LAK on r²SCAN geometries run on amorphous 2:2:1 indium-gallium-zinc oxide, Ga atom (bonded to 4 O at 1.82 to 1.89 Å) (the higher in coupling of 2 such), pristine structure from quench run 7 (remark: such values missed their lab check; a learned potential made the glass) finished: nuclear quadrupole coupling constant C_Q of ⁷¹Ga = 15.9 MHz
PBE0-D3(BJ)//ωB97X-D3(BJ) run on gaseous SbO2(OH), name: hydroxodioxoantimony (remark: not checked against measurements) finished: ionisation energy (vertical) = 11.22 eV, adiabatic ionisation energy = 10.76 eV, electron affinity at the fixed neutral geometry = 1.64 eV, AEA = 3.02 eV, VDE (anion) = 3.71 eV
r²SCAN+rVV10 run on pseudomorphic Zn/Ag(100) finished: εxx = εyy relative to bcc (100) at equal atomic volume (positive = tension) = -5.6 %
r²SCAN run on amorphous InGaZnO4 of low density (4.75 g/cm³), O atom (bonded to 2 In and 1 Ga; to 3 In and 1 Ga without the defect; 3.15 Å from the defect) at an O vacancy holding two H (charge 0; as two H on metals; the missing O was bonded to 2 In, 1 Ga and 1 Zn; nearest metals Zn at 2.0 Å, Ga at 2.4 Å, In at 2.5 Å, In at 2.5 Å and Ga at 3.3 Å) (remark: such values missed their lab check; a learned potential made the glass) finished: C_Q (e²qQ/h) of ¹⁷O = 1.81 MHz, electric field gradient asymmetry parameter = 0.66
HSE06 on r²SCAN geometries run on Bi-substituted 3C-SiC (F-43m) at a doping level of 3.0×10²¹ atoms/cm³ (6.25% of Si lattice positions), neutral dopants arranged periodically, fixed undoped r2SCAN cell, without spin-orbit interaction (remark: not checked against measurements) finished: EF − E_CBM of the pure host at equal electron concentration with a homogeneous compensating background charge = 1.017 eV
r²SCAN ΔSCF run on amorphous indium-gallium oxide (1:1 In:Ga), O atom (of a hydroxyl; neighbours Ga at 1.90 Å (which has 4 O), In at 2.28 Å (6 O), In at 2.56 Å (7 O); H at 0.979 Å; 0.98 Å from the defect) at interstitial H (charge +1; as a hydroxyl; nearest metals Ga at 2.4 Å, In at 2.7 Å, Ga at 3.0 Å, Ga at 3.0 Å and In at 3.1 Å) (remark: a learned potential made the glass; without the cell's charged background, about 0.2 eV higher per unit of positive charge) finished: O 1s chemical shift in binding energy, referenced to the average of all O sites in the defect-free film = 1.37 eV
PW6B95-D3(BJ)//ωB97X-D3(BJ) run on gas-phase proton-transfer reaction GeCl4 + HI → GeCl3I + HCl finished: enthalpy of reaction at 298 K = -10.4 kJ mol⁻¹
HSE06 (relaxed in HSE06) run on O interstitial in amorphous In-Ga-Zn-O (In:Ga:Zn = 1:1:4), at a site where it rests at charge 0 as a peroxide ion, with O bonded to Zn at 2.03 Å, Zn at 2.10 Å, Zn at 2.11 Å, and O bonded to Zn at 1.96 Å, In at 2.26 Å (remark: a learned potential made the glass; not checked against measurements, and a related check on crystals missed; the RPA puts such levels lower in energy; one site in one model) finished: Ec − ε(0/2−) = 0.78 eV
HSE06 run on diamond cubic Si [Fd-3m], interstitial Cl, in its lowest form at each charge (remark: a charge isn't stable at this strain) finished: formation energy shift for q = 0 under +2% in-plane biaxial strain on (001), energetically preferred orientation = -329 meV
RPBE//r²SCAN+rVV10 run on otherwise bare NiSi(010) slab (Pnma, with b the smallest lattice parameter) carrying 10.6 Cl adatoms per nm², reaction Cl(g) → Cl(surface), surface area of 1.13 nm² per cell (remark: not checked against measurements; a rebuilt layer, which a real surface needn't reach; the starting surface has a lower form) finished: average reaction energy from zero to this coverage = -2.70 eV
harmonic transition-state theory on RPBE//rev-vdW-DF2 run on *Al(C2H5)F → *Al(C2H5) + *F on Al3Ti(110) (Al-terminated) finished: decadic logarithm of the forward rate coefficient in s⁻¹ at 200 °C = 7.9, decadic logarithm of the forward rate coefficient in s⁻¹ at 300 °C = 8.8, decadic logarithm of the forward rate coefficient in s⁻¹ at 400 °C = 9.5, log10 of the reverse rate coefficient in s⁻¹ per surface site at 300 °C, for unit coverages of the reacting species = 11.5
r²SCAN+rVV10 run on bare germanium (001) wafer surface, 2×1 reconstructed, reaction AsH3(g) → AsH2* + H* (dissociative adsorption) at neighbouring atoms of two dimers in one row (bare Ge and bare Ge), A = 2.56 nm² per surface cell finished: zero-point energy correction to the activation energy from the adsorbed state = -0.10 eV, zero-point energy correction to the transition-state energy relative to the separated reactants = -0.04 eV, zero-point energy correction to the adsorption energy before reaction = 0.06 eV, ΔE_ZPE of the product state, referenced to the separated reactants = 0.04 eV
transition-state theory on rev-vdW-DF2//r²SCAN+rVV10 run on bare Mo(110) surface, reaction TaCl5 → TaCl4* + Cl* at a full inhibitor layer of (dimethylamino)trimethylsilane (bound by SiMe3(NMe2) → SiC5H14N* + ½ H2; 2.0 per nm²), less one molecule per cell,, surface cell area 1.54 nm², p = 10 Pa (remark: not checked against measurements; with estimated vibrations) finished: log10 of the rate constant from the adsorbed state in s⁻¹ at 400 °C = 12.7
CCSD(T)//ωB97X-D3(BJ) run on the gas-phase silylation AlH(CH3)2 + Si2Cl6 → AlH(SiCl3)(CH3) + SiCl3CH3 (remark: not checked against measurements) finished: enthalpy of reaction at 298 K = -31.4 kJ mol⁻¹
rev-vdW-DF2 run on adsorbed CH on the Si-terminated (011) surface of MnP-type RhSi (axis convention b < a < c) finished: smallest bond length between C of the adsorbate and Si of the surface = 1.90 Å, smallest bond length between C of the adsorbate and Rh of the surface = 2.17 Å, C-H bond length of the adsorbed species = 1.10 Å
LAK on r²SCAN geometries run on amorphous 5:1:6 indium-gallium-zinc oxide, In atom (neighbours O at 2.13, 2.14, 2.14, 2.15 and 2.38 Å; nearest metal In at 3.06 Å; 2.05 Å from the defect) at an O vacancy (charge +1; the missing O was bonded to 2 In and 2 Zn; nearest metals In at 1.7 Å, In at 2.1 Å, Zn at 2.4 Å, Zn at 2.7 Å and Zn at 2.9 Å) (remark: not checked against measurements; a learned potential made the glass; it may ionize in a larger cell; the isotropic part lacks core polarization; this form is never the stable one in HSE06) finished: Fermi contact term for ¹¹⁵In = 646 MHz, ¹¹⁵In A-tensor principal value (smallest by absolute value) = 613 MHz, A_mid(¹¹⁵In) (hyperfine principal value of intermediate magnitude) = 615 MHz, principal ¹¹⁵In hyperfine coupling constant of greatest magnitude = 712 MHz